SrHgAs2O7 [P-1], F substituting for O (site 4 of 7), 1 in 28 | DFT-r2SCAN | calculated widest band gap in the vicinity of the Fermi level 1.895 eV | calculated ε(lowest unoccupied) − ε(highest occupied) 0.000 eV
Be2Cd2Zn3S7 [Cm], neutral Be vacancy (site 1 of 2), 42-atom cell | DFT-HSE06 (remark: doubtful: the moment doesn't fit the electron count, so bands are partly filled on this k-mesh) | calculated widest band gap in the vicinity of the Fermi level 2.751 eV | calculated ε(lowest unoccupied) − ε(highest occupied) 0.000 eV | net spin magnetic moment per cell 1 μ_B | largest atomic spin magnetic moment 0.331 μ_B
tetragonal Sr3BaS4 [P4/mmm, No. 123] | DFT-HSE06 | calculated widest band gap in the vicinity of the Fermi level 3.301 eV | calculated ε(lowest unoccupied) − ε(highest occupied) 3.301 eV
rhombohedral AlInN2 [R3m, No. 160], neutral nitrogen vacancy (next to 4 In), supercell size: 32 atoms | M05 (remark: doubtful: the moment doesn't fit the electron count, so bands are partly filled on this k-mesh) | calculated widest band gap in the vicinity of the Fermi level 1.602 eV | calculated ε(lowest unoccupied) − ε(highest occupied) 0.000 eV | net spin magnetic moment per cell 0.750 μ_B | largest atomic spin magnetic moment 0.068 μ_B [measured: Al0.5In0.5N (alloy, wurtzite, P63mc): optical gap 2.56 eV (film, sputtered on sapphire, degenerate n-type 10^20-10^21 cm-3, Burstein-Moss shifted)]
In2GaAl2As5 [I-4m2], Hg substituting for Al, 1 in 6 | AK13 | calculated widest band gap in the vicinity of the Fermi level 1.264 eV | calculated ε(lowest unoccupied) − ε(highest occupied) 0.000 eV
monoclinic TeSe2 [C2, No. 5], gallium substituting for tellurium, sublattice concentration 1/8 | HSE06+D3(BJ) | calculated widest band gap in the vicinity of the Fermi level 0.654 eV | calculated ε(lowest unoccupied) − ε(highest occupied) 0.000 eV
Ta2NbSbO10 [Cm], neutral O vacancy (site 5 of 8), 28-atom cell | DFT-PBEsol | calculated widest band gap in the vicinity of the Fermi level 2.278 eV | calculated ε(lowest unoccupied) − ε(highest occupied) 2.278 eV
tetragonal SrHfO3 [I4/mcm], Br substituting for O (6-fold site), 1 in 18 | DFT-r2SCAN | calculated widest band gap in the vicinity of the Fermi level 4.484 eV | calculated ε(lowest unoccupied) − ε(highest occupied) 0.000 eV [measured: undoped SrHfO3 (cubic perovskite, Pm-3m): band gap 6.1 eV]